First-principles data

formula  case  method  remark  average initial-state O 1s core-level binding energy shift relative to the same atoms in the defect-free structure [eV]
amorphous InGaZnO4 (cooled at 3 K/ps)  10 O atoms (those within 4 Å of the defect) at an O vacancy (charge +2; the missing O was bonded to 1 In, 1 Ga and 2 Zn; nearest metals Ga at 1.9 Å, In at 2.1 Å, Zn at 2.5 Å, Zn at 2.5 Å and In at 3.7 Å)  r²SCAN  not checked against measurements; a learned potential made the glass; without the cell's charged background, about 0.2 eV higher per unit of positive charge  0.23